{"formula": "A15 Mo3Sn", "sg": "Pm-3n", "case": "Al substituting for Mo, 1 in 24", "xc": "TM", "remark": "doubtful: it includes the strain energy of another functional's geometry", "substitution energy [eV]": 0.48}
{"formula": "orthorhombic Co5MoTi6", "sg": "Immm", "case": "niobium substitutional on titanium (8-fold site), 1 in 12", "xc": "GGA-PBEsol", "substitution energy [eV]": 0.77}
{"formula": "monoclinic Sn4Cu3Ag9", "sg": "Pm", "case": "antimony substitutional on tin (site 4 of 4), 1 in 8", "xc": "WC", "remark": "doubtful: it includes the strain energy of another functional's geometry", "substitution energy [eV]": 0.26}
{"formula": "rhombohedral Zn6CdS7", "sg": "R3m", "case": "selenium substitutional on sulfur (site 4 of 7), 1 in 21", "xc": "HSE", "remark": "doubtful: it includes the strain energy of another functional's geometry", "substitution energy [eV]": 0.23}
{"formula": "Ti2GaC MAX phase", "sg": "P63/mmc", "case": "Ta substituting for Ti, 1 in 16", "xc": "SevenNet-0 (machine-learned potential)", "substitution energy [eV]": 0.30}
{"formula": "trigonal ordered Rb0.5K0.5SnBi", "sg": "P3m1", "case": "antimony substitutional on bismuth (site 2 of 2), 1 in 8", "xc": "PET-OMat-S+D3(BJ) (machine-learned potential)", "substitution energy [eV]": -0.22}
{"formula": "tetragonal Ga6NiCa", "sg": "P4/mmm", "case": "cadmium substitutional on gallium (5-fold site), 1 in 24", "xc": "DFT-LDA", "remark": "doubtful: it includes the strain energy of another functional's geometry", "substitution energy [eV]": 0.57}
{"formula": "trigonal In3Pd2", "sg": "P-3m1", "case": "yttrium substitutional on palladium, 1 in 18", "xc": "PET-MAD-S 1.6 (machine-learned potential)", "substitution energy [eV]": 1.97}
{"formula": "Pb4SSe2Te", "sg": "P2/m", "case": "I substituting for Te, 1 in 4", "xc": "r²SCAN+rVV10", "substitution energy [eV]": 0.15}
{"formula": "tetragonal RhMn3La2P4", "sg": "P-4m2", "case": "copper substitutional on manganese (site 3 of 3), 1 in 9", "xc": "r²SCAN", "remark": "doubtful: the cells may be in different spin or electronic states, so their differences needn't come from the stated change", "substitution energy [eV]": -2.39}
{"formula": "ZrTiNb2N4", "sg": "P3m1", "case": "P substituting for N (next to 3 Nb and 3 Ti), 1 in 16", "xc": "r²SCAN", "substitution energy [eV]": 3.27}
{"formula": "monoclinic Cs2Ge3Te5", "sg": "C2/m", "case": "strontium substitutional on cesium, 1 in 6", "xc": "DFT-LDA", "substitution energy [eV]": -0.87}